DFT results

Task: estimate the r2SCAN+U result for MnV5O6 (C2/m).
Answer: calculated band gap E_g 1.97 eV

Q: What does HSEsol give for RbGaBr4 (Pnma)?
A: The total magnetic moment per atom is 0.00 μB/atom.

Task: estimate the DFT (r2SCAN) result for K3BS3 (R3m).
Answer: ΔE_f -1.13 eV per atom

Task: estimate the hybrid DFT (HSE06) result for Na3Cd2IrO6 (C2/m).
Answer: calculated lowest direct bandgap 1.30 eV

Q: What does r2SCAN+rVV10 give for Na4TlI3Br2 (C2/m)?
A: The cell volume per atom is 32.4 Å^3/atom.

Task: estimate the r2SCAN+rVV10 result for Tl2GeTeO6 (P-31c) (NM calculation).
Answer: cell volume per atom 16.3 Å^3/atom

Q: What does DFT (r2SCAN) give for LiCr2BO8 (P-4)?
A: The total magnetic moment per atom is 0.00 μB/atom.

Q: What does DFT (r2SCAN) give for Hf3Os2Pt7 (P4/mmm)?
A: The cell volume per atom is 15.9 Å^3/atom.

Task: estimate the DFT (r2SCAN) result for HfOsSi (P4/nmm).
Answer: cell volume per atom 16.8 Å^3/atom

Task: estimate the r2SCAN+U result for Ca4FeO5 (C2/m).
Answer: density 3.79 g/cm³

Q: What does hybrid DFT (HSE06) give for KMgInSb2 (Pmc21)?
A: The calculated band gap E_g is 0.60 eV.

Task: estimate the DFT (PBE) result for CsPbAlO4 (I-4).
Answer: density 4.74 g/cm³, energy relative to competing phases 66 meV/atom and crystal binding energy relative to isolated atoms 4.50 eV per atom

Task: estimate the the RPA on formation and cohesion (on PBEsol's orbitals) result for YPdIn (P-62m).
Answer: E_coh (RPA) 4.20 eV per atom

Q: What does hybrid DFT (HSE06) give for K2LiSb (Cmcm)?
A: The calculated lowest direct bandgap is 1.56 eV, the density is 2.41 g/cm³ and the energy relative to competing phases is 11 meV/atom.

Task: estimate the hybrid DFT (HSE06) result for Tl2SrTe4 (Cccm).
Answer: calculated lowest direct bandgap 0.80 eV

Q: What does DFT (r2SCAN) give for Gd3Au4Cd (Im-3m)?
A: The total magnetic moment per atom is 0.93 μB/atom.